Q: What does GGA-PBE give for Ba2ZrTiO6 [Fm-3m] (remark: doubtful: the cell and its end members may not have kept one structure)?
A: The energy of mixing from BaZrO3 and BaTiO3 in the Pm-3m structure is -2.589 meV/atom.